HSE06 ΔSCF on r2SCAN geometries predicts that an O atom (neighbours Ga at 1.82 Å (which has 4 O), Zn at 1.91 Å (4 O), In at 2.27 Å (6 O); 1.47 Å from the defect) at an O vacancy (charge +2; the missing O was bonded to 1 In and 2 Ga; nearest metals Ga at 1.9 Å, Ga at 2.2 Å, In at 2.3 Å, Zn at 2.8 Å and Zn at 2.9 Å) in InGaZnO4 (amorphous) (remark: not checked against measurements; a learned potential made the glass; without the cell's charged background, about 0.2 eV higher per unit of positive charge) has a core-electron binding energy shift ΔCEBE of O 1s from the O mean in the defect-free film of 0.40 eV.
r2SCAN ΔSCF on r2SCAN+rVV10 geometries predicts that an O atom (in C6H15O3Si; bonded to C and Si; accepting an H bond from O; one of 3 alike) of the adsorbed product of the step O-H* + Si(OEt)4 → O-Si(OEt)3* + EtOH on α-cristobalite SiO2 (101) with silanol number α_OH = 4.9 nm⁻² (single silanols) (adsorbed at an areal density of 0.61/nm²) (remark: not checked against measurements; the product may have lower forms) has an O 1s binding energy shift vs. O bound to C and Si in gaseous Si(OEt)4 of 0.58 eV, an initial-state part of the O 1s shift (relative to O bonded to C and Si in gaseous Si(OEt)4) of 1.26 eV and a final-state (screening) part of the O 1s shift (relative to O bonded to C and Si in gaseous Si(OEt)4) of -0.68 eV.